Simulation summary

formula	symmetry	case	functional	remark	result
Rb₄Mg₄BiAs₃	I4mm	-	PET-OMat-S (machine-learned potential)	-	Hill shear modulus 13.36 GPa; polycrystalline Young's modulus (Hill) 32.64 GPa; highest zone-center phonon frequency of the computed cell 283.6 cm⁻¹; enthalpy of mixing ΔH_mix from the P4/nmm end members RbMgAs and RbMgBi 16.40 meV per atom; Poisson's ratio (Voigt–Reuss–Hill average) 0.222; isotropic aggregate VP 3.130 km s⁻¹
Ag₂GeS₂Te	Imm2	-	GGA-PBEsol	-	Hill shear modulus 15.90 GPa; polycrystalline Young's modulus (Hill) 43.74 GPa; Poisson's ratio (Voigt–Reuss–Hill average) 0.376; isotropic aggregate VP 3.823 km s⁻¹; polycrystalline shear wave velocity 1.707 km s⁻¹; ΘD (elastic) 197.8 K
Ni₂CuIn	I4/mmm	(1 0 0)-oriented surface, thickness t = 3.8 Å	MS1	-	workfunction 4.5 eV
TaRh5Ga4	P4/mmm	-	GGA-PBEsol	-	average DOS within approximately ±0.4 eV of the Fermi level 0.377 states/eV per atom
CaTiF6	R-3	In substituting for Ti, 1 in 4	GGA-PBEsol	-	cell length a 5.804 Å; c-axis lattice parameter 14.39 Å; average distance from the dopant site to its 6 nearest neighbors 2.067 Å; ΔV_atom/V_atom 1.708 %
La₂PdAu₃Ge₄	P-4m2	Ga substitutional on Ge (Ga_Ge) (site 2 of 3), 1 out of 16	r²SCAN+SOC	doubtful: it includes the strain energy of another functional's geometry	energy of substitution -0.5 eV
RuIr₃Pt₂Ni₂Si₈	Cm	-	PET-OMat-S (machine-learned potential)	-	highest zone-center phonon frequency of the computed cell 426.0 cm⁻¹; enthalpy of mixing ΔH_mix from the Amm2 end members Ir₂PtNiSi₄ and Ru₂PtNiSi₄ -5.384 meV per atom
ordered Cd₀.₈Hg₀.₂Te	Cm	-	GGA-PBEsol	-	electron band mass 0.03 mₑ